Simulation summary

[rVV10] InAlTeO2 (Cm): calculated E_gap = 0.00 eV